Within PBEsol ΔSCF on HSE06 geometries, a Si atom (bonded to 1 H at 1.46 Å, 2 O at 1.62 to 1.76 Å and 1 Si at 2.31 Å; bonded to the added H; 0.2 Å into the Si from the interface) at interstitial H (charge +1; 0.5 Å into the amorphous SiO2 from the interface) in a stack of SiO2/Si(001) stack compressed biaxially by 1.5% (remark: atoms' shifts narrowly missed their lab check; one small model of the interface; includes a wider rearrangement of the stack; a final state kept from drawing electrons into an empty level; the frozen core made Si's shifts 12% too large in test molecules) is found to have a Si 2p binding energy shift with respect to the average in the interior of defect-free silicon of 2.59 eV, an initial-state contribution to the Si 2p core-level shift relative to the mean line position inside the defect-free Si of 1.57 eV and a Si 2p BE shift due to core-hole screening, relative to the mean line inside the Si in the absence of the defect of 1.02 eV.